HSE06 on r2SCAN+rVV10 geometries run on free-standing (101) slab of polar orthorhombic (Pca21) HfO2 with 4 cation layers, P along c, 1 F⁻ adsorbed on the P+ surface and 1 F substituting for O on the P− surface per 36 Å² (remark: not checked against measurements; the bare film is only metastable) finished: energy change from the bare film (per pair of charges put on the faces, taking up HF and giving off H2O, negative if favorable) = -3.624 eV, change in ionisation energy from the bare film (from the bulk band edge, mean of both faces) = 1.19 eV
r2SCAN on r2SCAN+rVV10 geometries run on free-standing (100) slab of nonpolar orthorhombic (Pbcn) Hf0.5Zr0.5O2 with 6 cation layers, 1 HF adsorbed on each side of the slab per 30 Å² cell, Hf and Zr on alternating planes, indexed to a 4.9 × 5.7 × 5.2 Å bulk cell (remark: not checked against measurements; the bare film is only metastable) finished: energy change from the bare film (per HF taken up, negative if favorable) = -2.613 eV
LDA on r2SCAN+rVV10 geometries run on unsupported 8-cation-layer ZrO2 (112) slab cleaved from the tetragonal P42/nmc phase, indexing cell: 3.6 × 3.6 × 5.2 Å, surface substitution: O → 2 Cl, count on each face: 1 per 37 Å² cell (remark: not checked against measurements; the bare film is only metastable; it may have no barrier to the lower form; only metastable) finished: energy change from the bare film (per O replaced by 2 Cl, taking up HCl and giving off H2O, negative if favorable) = -2.783 eV